| compound | symmetry | case | functional | result | expt. |
|---|---|---|---|---|---|
| CoCuSn₄ | No. 123 | - | DFT-PBEsol | lowest optical phonon at the zone centre (negative if imaginary) 64.23 cm⁻¹ | - |
| gallium vanadate | No. 82 | at 2 gigapascals | GAM | lowest optical phonon at the zone centre (negative if imaginary) 119.1 cm⁻¹ | - |
| AgCuAl₂Se₄ | No. 121 | - | PET-MAD-S 1.6+D3(BJ) (machine-learned potential) | lowest optical phonon at the zone centre (negative if imaginary) 55.97 cm⁻¹ | - |
| titanium dioxide-II | - | +5.4% shear deformation between [001] and [100] | r2SCAN+D3(BJ)-ATM | lowest optical phonon at the zone centre (negative if imaginary) 147.2 cm⁻¹; mean electronic relative permittivity 6.715; long-wavelength refractive index (mean over directions) 2.591 | unstrained TiO2 (phase not stated): refractive index 2.9 (at 488 nm, 298 K); unstrained TiO2 (rutile, P42/mnm): electronic permittivity 7.37 (weighted mean over directions) |
| BaCa₃Te₄ | No. 123 | at 2 gigapascals | DFT-PBEsol | lowest optical phonon at the zone centre (negative if imaginary) 32.22 cm⁻¹ | - |
| Rb₂KI₃ | No. 164 | - | PET-MAD-S 1.6 (machine-learned potential) | lowest optical phonon at the zone centre (negative if imaginary) 40.37 cm⁻¹ | - |
| MgLa₃O | No. 221 | - | DFT-PBEsol | lowest optical phonon at the zone centre (negative if imaginary) 77.34 cm⁻¹ | - |
| Ta2Au | P4/nmm | - | DFT-PBEsol | lowest optical phonon at the zone centre (negative if imaginary) 76.67 cm⁻¹ | - |
| monoclinic Y2O3 | C2/m | - | DFT (r2SCAN) | lowest optical phonon at the zone centre (negative if imaginary) 92.11 cm⁻¹; mean electronic relative permittivity 4.035; long-wavelength refractive index (mean over directions) 2.009 | refractive index 1.97 (B-type, at 589 nm, only one index listed); Y2O3 (Ia-3): electronic permittivity 3.7 (square of refractive index) |
| RbRhTe₂ | No. 166 | - | PET-MAD-S 1.6 (machine-learned potential) | lowest optical phonon at the zone centre (negative if imaginary) 64.00 cm⁻¹ | - |
| CsLiSe | No. 131 | - | hybrid DFT (HSE06) | lowest optical phonon at the zone centre (negative if imaginary) -149.6 cm⁻¹ | - |
| NaAgF2 | R-3m | - | PET-MAD-S 1.6+D3(BJ) (machine-learned potential) | lowest optical phonon at the zone centre (negative if imaginary) 85.94 cm⁻¹ | - |
| In₂GaAlSb₄ | No. 156 | - | DFT-PBEsol | lowest optical phonon at the zone centre (negative if imaginary) 27.85 cm⁻¹ | - |
| CdHgZn3S5 | R3m | - | Stillinger-Weber (force field) | lowest optical phonon at the zone centre (negative if imaginary) 39.01 cm⁻¹ | - |
| InAl₂NP₂ | No. 8 | - | DFT (r2SCAN) | lowest optical phonon at the zone centre (negative if imaginary) 101.9 cm⁻¹ | - |
| MnFeNiGa | No. 216 | at 10 gigapascals | DFT (r2SCAN) | lowest optical phonon at the zone centre (negative if imaginary) 239.8 cm⁻¹ | - |